First-principles data

[DFT-HSE06] rocksaline MgWN2, +2% biaxial strain parallel to (0001): theoretical lowest direct band-gap energy E_dir = 2.348 eV, orientationally averaged effective hole mass (harmonic average) = 0.347 m₀, energy relative to the unstrained structure = 18.11 meV/atom, ⟨σ∥⟩ (tension positive) = 14.73 GPa
[DFT-HSE06] SrBi2TiO6 (R3), pressurized to 3 GPa: theoretical band gap = 4.00 eV